Calculated properties

Task: estimate the r²SCAN on HSE06 geometries result for a vacancy of As next to interstitial H in zinc-blende GaAs in F-43m (charge -1, spin 1/2, about C1 symmetry, nucleus: As with 4 Ga at 2.44 to 2.48 Å, 2.48 Å from the atom with the most spin) (remark: this charge is never the stable one).
Answer: quadrupole coupling eQVzz/h of ⁷⁵As 20.8 MHz and net spin on the atom (in its Voronoi cell) 0.057 electrons